Simulation summary

DFT-r2SCAN run on CsB3O5 (Cc) finished: largest coupling of a shear thickness vibration = 11.0 %, largest transverse coefficient e31,f of a clamped film = 0.40 C/m², largest harvesting figure e31,f²/ε = 2.5 GPa
DFT-r2SCAN run on jadeite-type NaAlGe2O6 finished: density = 4.37 g/cm³, energy above competing phases = 0 meV/atom, cohesive energy = 5.20 eV/atom
DFT-r2SCAN run on AgHg2GaO4 (P2/m) finished: volume = 15.0 Å³/atom
r²SCAN+U run on V3O7 (P1) finished: density = 3.78 g/cm³, energy above competing phases = 81 meV/atom; vs expt.: V3O7 (C2/c): density 3.61 g/cm³